Relaxed structures from a DFT study of interstitial Cu near the interface of amorphous SiO2 on amorphous InGaZnO4

They can include metastable forms and reference structures, such as a clean host or a free molecule. Learned potentials proposed many of the starting structures, and made any amorphous part.

A periodic cell (CuGa40In40O300Si70Zn40, charge +1), relaxed in HSE06:
491
Lattice="11 11 0 -11 11 0 0 0 26.3236" pbc="T T T"
O 4.604 10.338 0.013
Si -1.678 10.092 0.081
O 9.593 11.48 0.069
O -3.369 9.98 0.153
Cu -10.585 11.124 0.196
O -1.255 11.569 0.392
O -4.26 12.934 0.414
O 6.65 12.918 0.404
O 1.511 7.482 0.496
O -6.361 14.75 0.542
O 4.626 14.819 0.546
O 1.583 18.557 0.541
Zn 0.414 5.798 0.612
Zn 8.745 13.135 0.554
Zn -2.135 13.188 0.585
O 2.232 2.522 0.718
O -8.835 10.629 0.686
Ga -4.676 11.192 0.723
Ga 6.107 11.195 0.674
O 2.189 13.51 0.745
Zn 0.362 16.849 0.65
In 5.289 5.808 0.847
O 1.992 10.448 0.793
In -5.594 5.832 0.935
O -1.491 6.021 1.006
O -1.554 17.114 1.011
O -4.333 7.484 1.134
O 6.45 7.525 1.086
O -1.003 9.061 1.164
O -1.509 20.144 1.251
In -2.348 7.599 1.894
Ga 0.931 8.745 1.894
In -2.632 18.558 1.907
Zn 2.99 3.918 2.007
Zn 3.007 14.887 1.995
Ga 1.197 19.547 2.114
O -1.933 3.117 2.164
O 1.041 4.703 2.189
In 1.9 12.007 2.207
O -1.932 14.24 2.188
O 1.046 15.751 2.199
In -8.938 12.072 2.277
O 6.063 10.752 2.434
O -4.868 10.785 2.483
O 4.321 5.402 2.664
Zn 4.647 9.35 2.723
O 4.362 16.403 2.698
O 2.729 8.46 2.812
Zn -6.225 9.368 2.807
Ga -0.307 3.558 2.855
O -8.081 8.453 2.885
Ga -0.295 14.605 2.878
O -0.02 7.473 3.07
O -10.102 10.188 3.056
O 0.084 18.446 3.117
O 0.748 10.241 3.151
O -4.98 13.843 3.191
O 6.006 13.81 3.183
O 0.438 1.933 3.258
O -7.39 10.95 3.342
O 3.519 10.928 3.299
O 0.443 12.998 3.314
O 3.132 13.534 3.45
Zn -3.109 13.499 3.483
Zn 7.864 13.455 3.492
O -7.864 13.563 3.476
O -2.794 8.545 3.672
O 8.123 8.492 3.736
Zn 3.659 6.993 3.755
Zn 7.42 10.279 3.843
Ga -5.425 15.522 3.786
Ga 5.59 15.481 3.808
Zn 3.778 17.956 3.847
O -3.948 5.586 3.938
Zn 0.795 5.885 3.909
Zn -3.511 10.302 3.879
O -3.962 16.624 3.941
In 5.034 12.182 4.009
Zn 0.835 16.846 4
Ga 2.265 9.839 4.145
In -5.871 12.202 4.06
Ga -8.662 9.91 4.216
O 8.58 11.8 4.245
O -5.772 8.196 4.337
O 5.139 8.192 4.279
O -2.409 11.854 4.265
O -0.627 4.472 4.484
O -0.621 15.498 4.525
In -0.338 0.602 4.655
In -0.328 11.613 4.678
In -1.033 19.131 4.75
In -0.999 8.166 4.778
O 2.43 6.105 4.923
Zn -4.089 7.374 4.901
Zn 6.835 7.377 4.953
O 2.477 17.121 4.967
O 6.158 10.867 5.239
Ga -8.383 13.2 5.223
Ga 2.583 13.205 5.189
O -4.781 10.864 5.285
In -2.559 4.914 5.388
O -9.206 11.538 5.372
O 1.774 11.553 5.393
In -2.57 15.92 5.399
O -6.216 15.56 5.452
O 4.795 15.562 5.468
O -3.68 14.146 5.596
O 7.328 14.134 5.575
O -8.306 9 5.726
O 2.654 9.004 5.697
O -0.424 9.833 5.745
O -0.381 20.805 5.666
O -2.353 6.931 5.828
O -6.692 12.864 5.919
O 4.283 12.874 5.906
O -2.348 17.921 5.863
Zn -5.871 9.302 6.041
Zn 5.058 9.309 5.976
O 0.224 6.993 6.09
O 0.232 17.995 6.082
O -0.851 1.839 6.302
Zn -0.099 3.637 6.35
O 1.896 3.552 6.272
Ga 3.177 4.979 6.286
O -0.857 12.841 6.34
O 1.891 14.56 6.268
Ga 3.194 15.96 6.329
In 7.96 12.242 6.366
In -3.023 12.252 6.396
Zn -0.102 14.635 6.382
Ga 1.916 7.526 6.524
Ga 1.928 18.516 6.529
Ga 5.673 14.5 6.748
Ga -5.332 14.516 6.753
O -4.715 7.934 7.011
O 6.265 7.94 6.959
O -1.515 4.766 7.281
In -8.949 10.466 7.278
In 2.016 10.477 7.252
O -1.525 15.764 7.301
O 3.034 6.382 7.44
O 8.229 10.478 7.388
Ga -0.958 6.612 7.497
O -2.794 10.509 7.488
O 3.037 17.378 7.469
Ga -0.964 17.615 7.487
Zn -0.928 9.811 7.623
O -6.718 10.146 7.597
O 4.262 10.141 7.569
O -4.839 12.834 7.623
O 6.154 12.814 7.605
Zn -0.908 20.798 7.555
O -4.376 4.888 7.669
Ga -6.46 11.966 7.699
Ga 4.518 11.962 7.654
O -4.381 15.905 7.674
Ga -3.433 8.846 7.946
Ga 7.567 8.842 7.893
O -6.982 14.886 7.904
O 4.017 14.877 7.91
O -8.238 12.269 8.142
O 1.604 8.61 8.167
O 2.756 12.259 8.162
O 1.603 19.606 8.173
O -1.744 8.106 8.268
O -1.741 19.121 8.252
Zn -0.615 1.635 8.35
Zn -5.274 6.616 8.42
Zn 5.718 6.62 8.402
O -10.657 10.962 8.43
Zn -0.614 12.641 8.382
O 8.508 13.21 8.439
Ga 2.413 3.022 8.465
O 0.346 10.97 8.47
O -2.49 13.223 8.468
Ga 2.412 14.011 8.474
Ga -3.014 4.011 8.609
Ga -3.016 15.025 8.618
O 0.576 3.242 8.744
O 0.578 14.252 8.748
O 0.399 6.141 8.766
O 0.392 17.152 8.766
In 2.309 6.968 9.4
Ga -4.169 12.486 9.423
Ga 6.81 12.479 9.412
In 2.309 17.965 9.412
O -6.632 7.642 9.521
O 4.37 7.638 9.5
O -4.125 9.12 9.641
O 6.873 9.137 9.586
Ga -0.2 4.674 9.658
In 4.768 9.616 9.726
O -5.958 11.716 9.691
O 5.032 11.71 9.676
Ga -0.203 15.686 9.658
In -6.221 9.616 9.768
Zn -6.158 15.082 9.84
Zn 4.844 15.081 9.848
O -2.034 4.895 9.918
O -4.361 14.306 9.938
O 6.64 14.297 9.927
O -2.035 15.898 9.932
Zn 0.936 9.652 10.008
Zn 0.924 20.642 9.997
O -7.87 14.009 10.255
O 3.133 14.009 10.261
O -4.697 6.12 10.432
O -4.692 17.133 10.431
O 3.507 5.553 10.566
O 3.509 16.551 10.575
O -8.135 10.129 10.753
O 2.869 10.122 10.754
O 10.312 10.363 10.844
O 7.672 11.717 10.837
In -2.635 9.694 10.948
In 8.36 9.689 10.915
O -0.684 10.357 10.867
O -3.329 11.722 10.861
In -7.842 12.123 11.035
In 3.164 12.116 11.025
O 1.396 7.991 11.088
O 1.395 18.996 11.092
Ga -3.052 5.831 11.216
Ga -3.054 16.836 11.222
O 0.543 4.97 11.324
Ga -6.208 6.731 11.326
Ga 4.792 6.728 11.321
O 0.547 15.973 11.324
O -1.222 2.506 11.441
O -1.22 13.506 11.448
Zn 2.377 4.281 11.526
Zn 2.378 15.279 11.531
O -2.018 7.271 11.681
O -2.01 18.272 11.677
In 7.752 13.642 11.827
In -3.246 13.651 11.837
Ga -0.404 0.898 11.862
Ga -0.402 11.899 11.873
O 1.293 1.591 12.005
O 1.297 12.589 12.003
O -6.236 8.493 12.065
O 4.761 8.483 12.056
O 5.728 13.498 12.346
In 0.138 6.906 12.35
O -5.27 13.498 12.363
In 0.141 17.905 12.352
Zn -0.424 3.837 12.62
O -3.389 4.625 12.57
Zn -0.419 14.839 12.621
O -3.391 15.633 12.578
In -8.296 8.911 12.74
In 2.705 8.908 12.737
O -3.419 9.481 12.85
O 7.583 9.477 12.821
O 4.575 5.708 13.074
O -7.381 12.138 13.093
O 3.623 12.139 13.087
O 4.584 16.713 13.079
O 2.2 6.854 13.383
O -1.064 11.038 13.429
O 9.939 11.035 13.418
O 2.206 17.858 13.38
O 2.469 4.167 13.457
Ga -5.24 9.196 13.547
Ga 5.763 9.194 13.526
Si 5.139 12.541 13.544
O 2.476 15.172 13.463
Zn -2.481 18.891 13.542
O -0.758 5.497 13.649
Zn -2.487 7.884 13.552
Si -5.868 12.544 13.559
O -0.593 8.377 13.7
O -5.064 11.134 13.68
O 5.944 11.131 13.653
O -0.74 16.494 13.658
O -0.587 19.379 13.699
O -9.623 10.124 13.759
O 1.373 10.117 13.759
Zn -3.084 11.195 13.794
Zn 7.921 11.186 13.784
Si 3.127 5.619 13.897
In -5.028 15.23 13.896
In 5.982 15.23 13.896
Si 3.134 16.625 13.899
In 1.919 2.067 14.019
O -2.76 13.095 14.013
In 1.924 13.069 14.011
O 8.244 13.087 14.009
O -0.128 2.688 14.151
Si -0.159 9.865 14.156
O -0.127 13.683 14.151
Si -0.155 20.868 14.151
O -4.343 7.768 14.427
O 6.664 7.772 14.415
O -6.916 9.216 14.52
O 4.089 9.225 14.505
O 5.155 13.544 14.78
O -5.868 13.552 14.79
Si -1.519 2.543 14.978
Si -1.518 13.544 14.979
Si -1.239 5.447 15.19
Si -1.23 16.449 15.196
O -2.341 6.638 15.416
O -2.337 17.639 15.404
O -1.906 4.019 15.532
O -4.638 5.308 15.531
O 3.42 5.633 15.484
O -1.896 15.021 15.539
O -4.637 16.311 15.524
O 3.423 16.652 15.488
Si -3.988 6.732 15.639
Si -3.983 17.733 15.624
O -0.643 10.011 15.713
O -0.639 21.016 15.708
O -8.915 12.986 15.992
O 2.107 13.002 15.98
O 0.038 5.681 16.13
Si -6.944 9.682 16.087
Si 4.066 9.701 16.07
O -1.26 1.542 16.215
O -1.273 12.537 16.212
O 0.034 16.691 16.151
O -5.622 10.584 16.29
O 5.378 10.623 16.259
O 7.894 10.795 16.446
O -8.256 10.499 16.52
O 2.752 10.512 16.51
O -3.11 10.773 16.474
Si 9.504 11.006 16.649
Si -1.501 11.001 16.654
Si 3.585 5.122 17.016
Si 3.589 16.126 17.015
O -4.337 7.394 17.067
O 6.675 7.392 17.054
O -6.774 8.443 17.091
O 4.253 8.466 17.075
Si 2.471 11.992 17.147
O -6.624 14.739 17.086
O 4.375 14.739 17.059
Si 6.507 11.207 17.227
Si -8.541 11.978 17.158
Si -4.497 11.185 17.254
O -4.701 12.781 17.397
O 6.305 12.8 17.408
O 2.085 4.973 17.633
Si 0.563 5.512 17.632
O 2.093 15.974 17.635
Si 0.576 16.524 17.647
Si -5.735 7.495 17.88
Si 5.275 7.5 17.861
Si -6.051 13.517 17.941
Si 4.948 13.536 17.939
O 4.453 6.123 17.951
O -7.222 12.406 18.013
O 3.784 12.418 18.013
O 4.46 17.107 17.97
O 9.912 10.748 18.179
O -1.086 10.764 18.183
O -9.732 11.887 18.25
O 1.27 11.909 18.225
O 0.516 6.995 18.286
O 0.549 18.01 18.295
O -0.426 4.538 18.474
O -0.401 15.555 18.508
O -4.551 10.539 18.737
O 6.466 10.532 18.694
Si -0.084 11.706 19.044
Si -0.096 0.688 19.056
O -0.934 2.055 19.268
O -5.284 8.087 19.328
O 5.732 8.084 19.31
O -0.909 13.076 19.284
O -5.651 14.063 19.42
O 5.326 14.115 19.411
O 2.555 8.15 19.556
O 2.57 19.128 19.624
Si -0.681 3.566 19.736
Si 1.137 7.382 19.709
Si 1.134 18.39 19.734
Si -0.661 14.582 19.768
Si -5.158 9.61 19.902
Si 5.852 9.616 19.862
O -6.681 9.972 20.344
O 4.325 9.979 20.279
O 3.099 3.924 20.44
O 1.395 6.019 20.527
O 0.154 8.37 20.526
O -10.781 11.022 20.488
O 0.243 11.018 20.456
O 3.096 14.996 20.48
O 0.139 19.39 20.523
O 1.338 17.035 20.573
O 0.625 3.516 20.667
O -1.904 4.089 20.686
O 0.633 14.531 20.722
Si -6.316 14.818 20.661
Si 4.683 14.86 20.669
O -1.902 15.104 20.695
O 5.191 5.349 20.824
Si 3.303 8.855 20.811
Si -7.698 8.844 20.882
O 5.221 16.378 20.868
Si 1.765 4.553 21.059
Si 1.755 15.588 21.119
O 6.707 9.813 21.208
Si 0.593 9.719 21.324
O -4.298 9.775 21.252
Si 0.569 20.717 21.354
O 4.008 7.674 21.678
O -8.856 9.594 21.731
O 2.17 9.608 21.68
O -6.968 7.683 21.763
Si 4.956 6.416 22.007
O -6.018 14.013 22.028
O 4.979 14.022 22.016
Si -6.01 6.421 22.077
Si -2.174 3.954 22.272
O 6.428 6.947 22.35
Si -2.196 14.95 22.275
O -4.535 6.947 22.428
O -3.439 13.965 22.523
O 7.552 14.019 22.554
O 1.883 4.694 22.657
O -0.179 9.814 22.719
Si 6.684 10.352 22.747
O 1.893 15.77 22.714
O -0.227 20.779 22.748
O -2.11 8.034 22.831
Si -4.26 10.355 22.776
O -2.149 18.97 22.755
O -4.948 11.814 22.894
O 6.065 11.84 22.88
O -0.84 3.417 23.013
O -2.458 5.404 22.997
Si -4.884 13.412 22.995
Si 6.108 13.435 22.992
O -0.85 14.478 23.028
O -2.551 16.373 23.02
O 8.262 10.521 23.127
O -2.681 10.592 23.093
Si -3.148 6.87 23.202
Si -3.221 17.851 23.172
O 4.312 5.612 23.287
O 4.35 16.588 23.342
Si 9.362 9.38 23.378
Si -1.574 9.467 23.399
O 5.925 9.342 23.724
Si 2.863 5.12 23.843
O -4.919 9.352 23.837
Si 2.9 16.102 23.913
O -5.201 13.896 24.513
O 5.76 13.908 24.509
Si -0.432 3.458 24.581
O 2.249 6.414 24.613
Si -0.472 14.533 24.602
O 2.947 3.8 24.794
O -3.408 6.911 24.814
O 2.93 14.737 24.804
O 2.368 17.4 24.752
O -3.518 17.944 24.776
O 0.752 2.384 24.867
O 0.678 13.448 24.895
O 2.709 9.118 25.038
O -1.31 9.41 24.983
O -7.951 12.021 25.012
O -1.446 20.218 24.977
O -8.132 9.147 25.069
O 2.866 11.946 25.093
O -0.119 4.947 25.175
O -0.159 16.03 25.195
O -1.858 3.181 25.336
O -1.903 14.259 25.343
Si 2.293 2.444 25.419
Si 2.201 13.414 25.447
In 6.009 8.457 25.524
In -2.302 5.274 25.632
Si 2.648 7.6 25.635
In -4.762 8.454 25.624
In -2.349 16.346 25.63
Si 2.784 18.635 25.711
Si -7.747 10.581 25.782
Si 3.017 10.503 25.862
O 4.205 7.268 26.072
Si -5.039 14.235 26.082
Si 5.918 14.254 26.075
O -6.674 7.335 26.199
O 7.359 10.06 26.224
O -4.128 4.567 26.314
Si 9.008 9.975 26.303
O -6.204 10.406 26.319
O -4.159 15.604 26.313
